PET-OMAD-S (machine-learned potential) gives Mg5HgSSe5 [R3] a ΔEf of -1.1 eV per atom.
r2SCAN meta-GGA predicts that monoclinic RhCuAl4 [C2/m] has a mean distance d_avg of the 10 nearest atoms from the Rh site of 2.665 angstrom.